Q: What does r2SCAN+rVV10 give for the reaction O-H* + Hf(MeCp)2Me2 → O-Hf(MeCp)2Me* + CH4 (Hf(MeCp)2Me2 = dimethylbis(methylcyclopentadienyl)hafnium) at a full inhibitor layer of (dimethylamino)trimethylsilane (bound by SiMe3(NMe2) + H* → SiC3H9* + C2H7N; 2.5 per nm²), less one molecule per cell, on a-HfO$_2$ slab with 6.7 surface OH per nm² (simulation cell cross-section 1.19 nm²) (remark: one patch of a glass that a learned potential made)?
A: The Bader charge of the reacting O atom at the transition state is -1.32 e, the Bader charge of the reacting H atom at the transition state is 0.46 e, the Bader charge of the reacting Hf atom at the transition state is 2.23 e and the Bader charge of the reacting C atom at the transition state is -0.44 e.

Task: estimate the r2SCAN+rVV10 result for the reaction O-H* + HfCp(NMe2)3 → O-Hf(C5H5)(NMe2)2* + HNMe2 (HfCp(NMe2)3 = (cyclopentadienyl)tris(dimethylamido)hafnium) at a full inhibitor layer of acetic acid (bound by AcOH + OH* → C2H3O2* + H2O; 3.4 per nm²) on a-SiO$_2$ slab with 4.1 surface OH per nm² (simulation cell cross-section 1.45 nm²) (remark: an unconfirmed saddle; one patch of a glass that a learned potential made; the slab has a lower form).
Answer: Bader charge of the reacting O atom at the transition state -1.60 e, Bader charge of the reacting H atom at the transition state 0.43 e, Bader charge of the reacting Hf atom at the transition state 2.46 e and Bader charge of the reacting N atom at the transition state -1.12 e

Task: estimate the r2SCAN+rVV10 result for the reaction [C5H7O2]* + Ru(tmm)(CO)3 → [C5H7O2]Ru(tmm)(CO)2* + CO (Ru(tmm)(CO)3 = tricarbonyl(trimethylenemethane)ruthenium) at a full inhibitor layer of acetylacetone (enol) (bound by Hacac → C5H7O2* + ½ H2; 2.7 per nm²) on bare W(110) (1.48 nm² cell).
Answer: Bader charge of the reacting O atom at the transition state -1.21 e, Bader charge of the reacting Ru atom at the transition state 0.82 e and Bader charge of the reacting C atom at the transition state -0.03 e

Q: What does r2SCAN+rVV10 give for the reaction O-H* + Hf(MeCp)2Me(OMe) → O-Hf(MeCp)2(OMe)* + CH4 (Hf(MeCp)2Me(OMe) = methoxo(methyl)bis(methylcyclopentadienyl)hafnium) on amorphous Al2O3 with 7.2 OH per nm² (2.22 nm² cell) (remark: one patch of a glass that a learned potential made; the slab has a lower form)?
A: The Bader charge of the reacting O atom at the transition state is -1.42 e, the Bader charge of the reacting H atom at the transition state is 0.50 e, the Bader charge of the reacting Hf atom at the transition state is 2.33 e and the Bader charge of the reacting C atom at the transition state is -0.46 e.

Q: What does r2SCAN+rVV10 give for the reaction O-H* + Hf(NMe2)4 → O-Hf(NMe2)3* + HNMe2 (Hf(NMe2)4 = tetrakis(dimethylamido)hafnium) on a-TiO$_2$ slab with 4.1 surface OH per nm² (simulation cell cross-section 1.46 nm²) (remark: one patch of a glass that a learned potential made)?
A: The Bader charge of the reacting O atom at the transition state is -1.23 e, the Bader charge of the reacting H atom at the transition state is 0.62 e, the Bader charge of the reacting Hf atom at the transition state is 2.49 e and the Bader charge of the reacting N atom at the transition state is -1.25 e.

Q: What does r2SCAN+rVV10 give for the reaction O-[C5H13O2Si]* + MoO2Cl2 → O-MoO2Cl* + [C5H13O2Si]Cl at a full inhibitor layer of trimethoxy(propyl)silane (bound by Si(nPr)(OMe)3 + H* → SiC5H13O2* + CH4O; 1.6 per nm²), less one molecule per cell, on amorphous Ta2O5 with 4.7 OH per nm² (1.27 nm² cell) (remark: an unconfirmed saddle; one patch of a glass that a learned potential made; the slab has a lower form)?
A: The Bader charge of the reacting O atom at the transition state is -1.16 e, the Bader charge of the reacting Si atom at the transition state is 3.15 e, the Bader charge of the reacting Mo atom at the transition state is 2.61 e and the Bader charge of the reacting Cl atom at the transition state is -0.78 e.

Task: estimate the r2SCAN+rVV10 result for the reaction O-[C3H9Si]* + HfCl4 → O-HfCl3* + [C3H9Si]Cl at a full inhibitor layer of (dimethylamino)trimethylsilane (bound by SiMe3(NMe2) + H* → SiC3H9* + C2H7N; 2.0 per nm²), less one molecule per cell, on OH/NH-covered β-Si$_3$N$_4$(0001), with 6.0 OH nm⁻² and 6.0 NH nm⁻² (simulation cell cross-section 1.50 nm²) (remark: the slab has a lower form).
Answer: Bader charge of the reacting O atom at the transition state -1.55 e, Bader charge of the reacting Si atom at the transition state 2.86 e, Bader charge of the reacting Hf atom at the transition state 2.56 e and Bader charge of the reacting Cl atom at the transition state -0.69 e